DFT results

formula, symmetry, functional, N(EF) [per eV per atom]
Zr3Zn4Al2, C2/m, DFT (r2SCAN), 0.42
Mg₇Ga₂Al₂, "C2/m, no. 12", DFT (r2SCAN), 0.36
Y7Al, Fm-3m, DFT (r2SCAN), 0.69
LaAu2Al4Ge, P4/nmm, DFT (r2SCAN), 0.19
Sr₂Ir, "Fm-3m, no. 225", DFT (r2SCAN), 1.02
La₅AlSn₂, "I4/mcm, no. 140", DFT (r2SCAN), 0.73
Nb2IrAu, P4/mmm, DFT (r2SCAN), 0.67
CrRhO₄, "Cmmm, no. 65", r2SCAN+U, 0.19
MnGeO, "Imm2, no. 44", DFT (r2SCAN), 0.23
CaAlSi2, Pnma, DFT (r2SCAN), 0.37
Ti₁₂NiAl₃, "P4/mmm, no. 123", DFT (r2SCAN), 1.02
CrHf₃Se₈, "R-3m, no. 166", r2SCAN+rVV10, 0.35
Ba₂RhAu, "P2₁/m, no. 11", DFT (r2SCAN), 0.15
Ag₈Ga₃, "C2/m, no. 12", DFT (r2SCAN), 0.26
Ca2RuInN, P4/mmm, DFT (r2SCAN), 0.26
Hf2TaGe6, C222, DFT (r2SCAN), 0.26